When palladium at the Σ5 (310)[001] symmetric tilt grain boundary in fcc iridium (solute concentration at the boundary of 1 atom/0.94 nm²) is calculated with r2SCAN (remark: not checked against measurements), the free-surface segregation energy from a substitutional site in bulk Ir (negative if bound) (solute left where the cleavage finds it) is -0.86 eV.

We ran r2SCAN on Ge at the Ir(111)/TiN(111) coincidence interface with Ti-terminated TiN (most stable site, solute coverage 1 atom per 1.02 nm², 16:13 coincidence cell, 13.9° rotation, TiN strained 0.8% and 0.8%) (remark: an idealized interface, with no sites tried inside the TiN) and found that its shortest Ge-Ir distance from the solute is 2.69 Å, its Bader charge of the Ge solute is 0.64 e, its Hirshfeld magnetic moment of the Ge solute is 0.00 μB and its Voronoi volume of the Ge solute is 14.6 Å³.

We ran HSE06-D3(BJ)//r2SCAN+rVV10 on the reaction O-In(NMe2)2* + H2O → O-In(NMe2)(OH)* + HNMe2 (co-reactant's ligand exchange; following O-H* + In(NMe2)3 → O-In(NMe2)2* + HNMe2; the grafted In is bonded to one O and two OH of the surface) on OH-terminated β-Ga2O3(010) with 5.8 terminal OH/nm² plus 5.8 bridging OH/nm² (periodic surface cell, 1.37 nm²) (remark: not checked against measurements; other bonds change too) and found that its reaction energy (from the separated reactants to the separated products) is 0.09 eV and its desorption energy of the gaseous product is 1.10 eV.

When the reaction B-N + H2S → B-SH + H-N of one molecule with one B-N bond in non-crystalline sp² BN (representative scissile bond of 1.42 Å, attacked B center 3-fold coordinated by N, departing N 3-fold by B, angled 102° and 115° from that bond) is calculated with transition-state theory on r2SCAN+rVV10 (remark: not checked against measurements; the glass is a bond-switching model; the attacked bond doesn't fully break; no tunnelling or back reaction), the log10 of the prefactor in s⁻¹ (including the zero-point term, 25 °C) is 13.8, the log10 of the rate constant in s⁻¹ (once the molecule is beside the bond, 400 °C) is -0.4, the log10 of the rate per bond in s⁻¹ (in equilibrium with the gas at 1 bar, 400 °C) is -9.4, the log10 of the prefactor in s⁻¹ (including the zero-point term, 400 °C) is 13.1, the log10 of the rate constant in s⁻¹ (once the molecule is beside the bond, 900 °C) is 5.2 and the log10 of the rate per bond in s⁻¹ (in equilibrium with the gas at 1 bar, 900 °C) is -3.3.

We ran ωB97M-V//r2SCAN+rVV10 on the reaction N-H* + Co(iPr-amd)2 → N-Co(iPr-amd)* + HiPr-amd (first ligand exchange; iPr-amd = N,N'-diisopropylacetamidinato) on β-Si3N4 (0001) surface with NH2 and NH densities of 6.0 and 6.0 nm⁻², respectively (periodic surface cell, 1.50 nm²) (remark: r2SCAN+rVV10 missed its lab check on barriers; a higher saddle may lie on the way; a structure isn't fully relaxed) and found that its transition-state energy (relative to the separated reactants) is -0.55 eV.

We ran LAK with a full core hole on r2SCAN geometries on an O atom (of a hydroxyl; neighbours Ga at 1.89 Å (which has 4 O), Ga at 1.90 Å (4 O); H at 1.018 Å; 1.02 Å from the defect) at interstitial H (charge +1; as a hydroxyl; nearest metals Ga at 2.3 Å, Ga at 2.5 Å, Ga at 2.6 Å, Ga at 3.0 Å and Ga at 3.2 Å) in a-InGaO (In:Ga = 1:5) (1 eV smearing, energy calibration from the experimental ZnO peak position) (remark: not checked against measurements; a learned potential made the glass) and found that its peak cross-section of the O K-edge absorption (1st of 2 peaks) is 0.92 Mb and its peak cross-section of the O K-edge absorption (2nd of 2 peaks) is 1.82 Mb.

When Nb5 cluster adsorbed on clean GaAs(110) (unreacted adsorbed state) is calculated with rev-vdW-DF2 (remark: the same calculation in r2SCAN+rVV10 missed its lab check; an atom lies within the surface; rests on an intact structure that is metastable against reacting with the surface; the flat form isn't level), the energy of the heaped or upright form less the flat-lying form is -1.31 eV.

When a surface In atom (bonded to 5 O, and to Cl of the adsorbate; 0.8 Å below the adsorbate-free surface's top heavy atom; one of 2 alike) beside reacted SiHCl3 (split into Cl2HSi (on O) and Cl (on In)) on pristine bixbyite-type In2O3(111) (adsorbed at a surface density of 0.56 × 10¹⁴ per cm²) is calculated with r2SCAN ΔSCF on r2SCAN+rVV10 geometries (remark: its lab check passed, but had no case like this; its calibration, in a metal, may not carry over; other products may be lower), the core-level In 3d5/2 binding energy (from the vacuum level of the adsorbate-free surface, calibrated to one measured line) is 449.34 eV.